trigonal Bi2InGaC2O2 [P3m1], cell parameters taken from Y2InGaC2O2 by r2SCAN meta-GGA => bulk modulus K 185 GPa
cubic LiNbRuSi [F-43m] by DFT (PBEsol) => bulk modulus K 193 GPa
monoclinic Rb2LaInTe4 [P2/m] by DFT (PBEsol) => bulk modulus K 27 GPa
monoclinic Al3In2P2Sb3 [Cm] by PET-OMat-S (machine-learned potential) => bulk modulus K 52 GPa
tetragonal Rb2MgF2I2 [I4/mmm] by r2SCAN meta-GGA => bulk modulus K 20 GPa
tetragonal Cu2AgSb [P4/mmm] by DFT (PBEsol) => bulk modulus K 118 GPa
tetragonal CoPt12Pd3 [P4/mmm] by MACE-MPA-0 (machine-learned potential) => bulk modulus K 234 GPa
monoclinic Ga4NP2As [Pm] by GFN1-xTB (tight binding) => bulk modulus K 69 GPa
rhombohedral Sc3Ag3VSe8 [R-3m] by PET-OMat-S (machine-learned potential) => bulk modulus K 52 GPa
tetragonal La3Ga [P4/mmm] by PET-OMat-S (machine-learned potential) => bulk modulus K 35 GPa
In4PSb3 [I-42m], on the lattice of In4AsSb3 by r2SCAN meta-GGA => bulk modulus K 43 GPa
rhombohedral Mo3Rh2Cu3 [R32] by HSE06 hybrid DFT => bulk modulus K 219 GPa
cubic VNbFe4 [F-43m] by r2SCAN meta-GGA (remark: doubtful: the cells may be in different spin or electronic states, so their differences needn't come from the stated change) => bulk modulus K 168 GPa
hexagonal Nb2RuCu3 [P63/mmc] by HSE06 hybrid DFT => bulk modulus K 193 GPa
tetragonal Mg3Cu4Sn [I4/mmm], cell parameters taken from Mg3Cu4Al by PET-OMat-S (machine-learned potential) => bulk modulus K 102 GPa
tetragonal CdMnSi [P4/nmm], cell parameters taken from MgMnSi by r2SCAN meta-GGA => bulk modulus K 63 GPa